{"formula": "adsorbed OH on Si(111):Cl with every surface Si site bearing one Cl", "case": "coverage 0.87 × 10¹⁴ cm⁻², molecular state", "xc": "r2SCAN+rVV10", "vacuum level shift upon adsorption [eV]": -0.22, "size of the Hirshfeld-partitioned spin moment on the adsorbed species [μB]": 0.09}
{"formula": "gas-phase reaction [B(SH)3]2 → 2 B(SH)3", "xc": "r2SCAN-D4//PBE0-D3(BJ)", "remark": "not checked against measurements; the dimer is a loose pair", "ΔH_diss at 298 K [kJ mol⁻¹]": 11.2}
{"formula": "free pair of neutral aluminum and cesium atoms", "case": "lowest unrestricted SCF solution located", "xc": "scalar-relativistic MP2", "remark": "unlike r2SCAN's", "net number of unpaired electrons at 0.8 Å": 2, "net number of unpaired electrons at 1 Å": 2}
{"formula": "corundum-type Ga2O3", "case": "Ti interstitial", "xc": "r2SCAN with HSE06 band edges + a hydrogenic model with r2SCAN's band mass", "remark": "a lower state may be missing; not converged with the cell's size; less sure for a partly filled d or f shell; the host's gap may be too narrow", "transition level ε(2+/+) measured from the VBM [eV]": 4.57, "transition level ε(2+/+) measured down from the CBM [eV]": 0.07, "transition level ε(+/0) measured from the VBM [eV]": 4.62, "donor ionization energy (+/0) [eV]": 0.02}
{"formula": "wurtzite-type AlN with In substituting 8.33% of the cations in c-axis-oriented columns", "case": "fully relaxed Al44In4N48 supercell", "xc": "DFT-PBEsol", "remark": "the same calculation in r2SCAN+rVV10 missed its lab check", "ε∞ (E ⊥ c)": 4.76, "extraordinary component of the high-frequency dielectric tensor, E ∥ c": 5.00}
{"formula": "4H-SiC", "case": "As on the Si site next to a vacant Si site, 4H polytype, charge -2, spin 1/2, on the quasi-cubic site of Si and the quasi-cubic site of Si, about C1 symmetry, nucleus: As with 4 C at 1.81 to 1.96 Å, part of the defect, 4.87 Å from the atom with the most spin", "xc": "DFT-HSE06", "⁷⁵As nuclear quadrupole coupling constant [MHz]": -88.3, "EFG asymmetry parameter η": 0.09, "Voronoi spin population of the atom [electrons]": 0.002, "atomic d spin population ρd (PAW sphere) [electrons]": 0.001}
{"formula": "PtAl2", "sg": "Fm-3m", "case": "H migration by the interstitial mechanism, no tunneling, under 1 bar of H2, as if the solution stayed dilute and no compound formed", "xc": "PBEsol + harmonic transition-state theory on rescaled r2SCAN geometries and vibrations", "remark": "not checked against measurements; the saddle has a very soft mode, so its vibrations are rough", "log₁₀ of the permeability Φ (atoms m⁻¹ s⁻¹) at 100 °C": 9.5, "log₁₀ of the permeability Φ (atoms m⁻¹ s⁻¹) at 400 °C": 14.1, "log₁₀ of the permeability Φ (atoms m⁻¹ s⁻¹) at 800 °C": 16.3}
{"formula": "clean Mo(110) surface", "case": "reaction ZnEt2 → C4H9Zn* + H* (by C-H scission; ZnEt2 = diethylzinc) at a full inhibitor layer of aniline (bound by aniline → C6H6N* + ½ H2; 2.6 per nm²), 1.54 nm² supercell, gas pressure 10 Pa", "xc": "transition-state theory on r2SCAN+rVV10", "remark": "not checked against measurements; the inhibitors move aside, over an unknown barrier; with estimated vibrations", "log10(ν / s⁻¹) of the reaction out of the adsorbed state at 250 °C": 13.2, "log10[k(250 °C)/s⁻¹] for the adsorbed precursor state reacting": -3.2}
{"formula": "BCl3 on Ge(100)-(2×1) bearing an OH–H pair on every dimer in the same-side (non-alternating) arrangement along the row", "case": "coverage 0.78 per nm², reacted: split into BOHCl2 (with OH from the surface, unbound) and Cl (on Ge), 1 B-Cl bond opened", "xc": "RPBE-D3//r2SCAN+rVV10", "remark": "not checked against measurements; other products may be lower", "reactive chemisorption energy, gas-phase reference (negative = exothermic) [eV]": -1.74}
{"formula": "Mn impurity in the Σ5 (001) twist GB of fcc Ir", "case": "0.74 nm² per solute atom", "xc": "DFT-r2SCAN", "remark": "not checked against measurements", "segregation energy to the free surface, referenced to a substitutional solute in bulk Ir, without solute migration to another surface site after cleavage (negative favours segregation) [eV]": -0.36}
{"formula": "gas-phase ligand-exchange intermediate (reactants WOF4 + BH3, products WH(O)F3 + BH2F)", "case": "singlet state, after bond formation but before bond cleavage", "xc": "PBE0-D3(BJ)//ωB97X-D3(BJ) (ωB97X-V for some structures)", "remark": "not checked against measurements", "relative enthalpy ΔH at 298 K (isolated reactants taken as zero) [kJ mol⁻¹]": -49.6}
{"formula": "the gas-phase dissociative electron attachment e⁻ + NHtBu → NtBu + H⁻", "case": "parent molecule: tert-butylaminyl radical", "xc": "B2GP-PLYP-D3(BJ)//ωB97X-D3(BJ)", "remark": "not checked against measurements", "reaction threshold energy from thermochemistry at 0 K [eV]": 3.07}
{"formula": "TiN(001)/monoclinic HfO2(010)/TiN(001) capacitor with excess oxygen (3.7 atoms/nm²)", "case": "O atom (bonded to 1 Ti at 1.94 Å and 2 Hf at 2.02 to 2.29 Å; 5.2 Å from the defect's centre; 2.0 Å into the monoclinic HfO2(010) from the electrode's outer plane) at an O vacancy (4.3 Å into the monoclinic HfO2(010) from the electrode's outer plane) in a stack", "xc": "r2SCAN ΔSCF", "remark": "atoms' shifts narrowly missed their lab check; one small model of the interface; includes a wider rearrangement of the stack", "EB(O 1s, with defect) − EB(O 1s, same atom without defect) [eV]": 0.40}
{"formula": "Zn/Ti co-substituted wurtzite GaN with cation-site fractions of 12.5% Zn and 12.5% Ti", "case": "zero stress, single Ga36Zn6Ti6N48 SQS, lowest-energy unconstrained switching path found, 48 f.u. reversed", "xc": "DFT-r2SCAN", "remark": "not checked against measurements", "energy barrier for polarization reversal [meV per formula unit]": 92.1}
{"formula": "fluorinated α-Al2O3 (0001) surface with an F coverage of 10.2 nm⁻²", "case": "reaction Al* + 3 F* + 2 SiH4(g) → Al vacancy + AlH2F(g) + 2 SiH3F(g) at a top Al atom (originally bonded to 3 F and 3 O), with surface reconstruction, 1.37 nm² surface cell", "xc": "rev-vdW-DF2//r2SCAN+rVV10", "remark": "r2SCAN+rVV10 missed its lab check on which materials etch; the starting site has a lower form; the surface has many rebuilt forms, and lower ones may exist", "net reaction energy per atom removed [eV]": 5.11}
{"formula": "gaseous MnO3", "case": "name: manganese trioxide", "xc": "r2SCAN-D4//ωB97X-D3(BJ)", "remark": "not checked against measurements; the double hybrid and the other functionals disagree", "IP_ad (cation rearranges during geometry optimization) [eV]": 11.29, "first VDE of the corresponding monoanion [eV]": 3.22}